crystal, system, theory, remark, migration energy along the [0 0 1] direction [eV]
Al2O3, "Fe migration by the interstitial mechanism, corundum, charge +3, unpaired electrons: 1", r2SCAN, "1 of the search's elastic bands or relaxations gave no result, which could hide a lower path; If the spin changes on the way, to 3 unpaired electrons, the barrier in r2SCAN in the smaller cell could be as low as 3.35 eV; If the spin changes on the way, to 5 unpaired electrons, the barrier in r2SCAN could be as low as 2.87 eV; In HSE06 the form with 5 unpaired electrons is 0.38 eV lower, and its own barrier is 2.80 eV; this method missed its lab check", 3.75